Si2Cl6 on the PF3-modified Mo3Si(110) slab (silicon termination, initial PF3 surface density 3.0 per nm²), 1.35 nm² surface supercell by rev-vdW-DF2 (remark: this method missed its lab check on clean surfaces; it binds differently on the clean surface) => E_ads − E_ads(clean surface), positive if weaker 0.07 eV
SiHCl3 adsorbed on Si-terminated CoSi2(111) precovered with 3.4 acac per nm², 1.49 nm² cell, acac: acetylacetonate by optB88-vdW//rev-vdW-DF2 (remark: the same calculation in rev-vdW-DF2 missed its lab check on clean surfaces; the layer rearranges into a lower form than its reference; the layer has a lower arrangement that the search missed; the clean surface's cell may differ in width) => E_ads − E_ads(clean surface), positive if weaker 0.03 eV
HCOOH adsorbed on Ir(111) precovered with 1.9 hfac per nm², 1.61 nm² cell, hfac: hexafluoroacetylacetonate by rev-vdW-DF2 (remark: this method missed its lab check on clean surfaces; the clean surface's cell may differ in width) => E_ads − E_ads(clean surface), positive if weaker -0.01 eV
MoCl4 adsorbed on Al-precovered Mo(321) with 5.4 Al atoms per nm², 1.11 nm² surface supercell by optB88-vdW//rev-vdW-DF2 (remark: the same calculation in rev-vdW-DF2 missed its lab check on clean surfaces; it may split as it lands; an adsorbed state may be short-lived) => E_ads − E_ads(clean surface), positive if weaker 1.35 eV
Al(CH3)3 adsorbed on Rh(111) precovered with 1.3 hfac per nm², 1.57 nm² cell, hfac: hexafluoroacetylacetonate by r²SCAN+rVV10//rev-vdW-DF2 (remark: the same calculation in rev-vdW-DF2 missed its lab check on clean surfaces; an adsorbed state may be short-lived; the slab's lower magnetic state isn't used; the clean surface's cell may differ in width) => E_ads − E_ads(clean surface), positive if weaker -0.15 eV
SiH2I on the CH3-modified NbSi2(10-12) slab (silicon termination, initial CH3 surface density 7.8 per nm²), 1.53 nm² surface supercell by r²SCAN+rVV10//rev-vdW-DF2 (remark: the same calculation in rev-vdW-DF2 missed its lab check on clean surfaces; the surface itself rearranges; an adsorbed state may be short-lived; a bond is so stretched that an adsorbate may be little more than its pieces; may include a further rebuilding of the surface; the clean surface was searched harder than the layer) => E_ads − E_ads(clean surface), positive if weaker 1.09 eV
(CH3)3CNH2* on Ru(0001) bearing 3.1 pre-adsorbed N,N′-dimethylacetamidinate (Me-amd) ligands per nm², 1.59 nm² cell, Me-amd: N,N'-dimethylacetamidinate by RPBE//rev-vdW-DF2 (remark: the same calculation in rev-vdW-DF2 missed its lab check on clean surfaces; the clean surface's cell may differ in width; it binds differently on the clean surface) => E_ads − E_ads(clean surface), positive if weaker 0.47 eV
RhCl3 adsorbed on the H-precovered (11.9 nm⁻²), Al/Rh-terminated RhAl(110) surface, 1.01 nm² surface supercell by r²SCAN+rVV10//rev-vdW-DF2 (remark: the same calculation in rev-vdW-DF2 missed its lab check on clean surfaces; it may split as it lands; an adsorbed state may be short-lived) => E_ads − E_ads(clean surface), positive if weaker 0.26 eV
SiH2I2 adsorbed on Si-terminated IrSi(011) (axes b < a < c) precovered with 7.6 Si per nm², 1.57 nm² cell by rev-vdW-DF2 (remark: this method missed its lab check on clean surfaces; an adsorbed state may be short-lived; it may split as it lands; it binds differently on the clean surface) => E_ads − E_ads(clean surface), positive if weaker 0.14 eV
Mo(CO)6 adsorbed on Si-terminated tetragonal MoSi2(112) precovered with 6.1 Cl per nm², 1.65 nm² cell by optB88-vdW//rev-vdW-DF2 (remark: the same calculation in rev-vdW-DF2 missed its lab check on clean surfaces; the surface itself rearranges; an adsorbed state may be short-lived; the search may have missed a lower arrangement of the layer; may include a further rebuilding of the surface; it binds differently on the clean surface) => E_ads − E_ads(clean surface), positive if weaker -0.08 eV
atomic H adsorbed on Ni/Si-terminated NiSi(111) precovered with 1.9 (EtCp) per nm², 1.54 nm² surface supercell by rev-vdW-DF2 (remark: this method missed its lab check on clean surfaces; the clean surface's cell may differ in width) => E_ads − E_ads(clean surface), positive if weaker 0.01 eV
AlCl3 adsorbed on Al/Sc-terminated Al3Sc(111) precovered with 2.5 Me-amd per nm², 2.03 nm² cell, Me-amd: N,N'-dimethylacetamidinate by optB88-vdW//rev-vdW-DF2 (remark: the same calculation in rev-vdW-DF2 missed its lab check on clean surfaces; the layer rearranges into a higher form than its reference, and a lower one may exist; the clean surface's cell may differ in width) => E_ads − E_ads(clean surface), positive if weaker -0.12 eV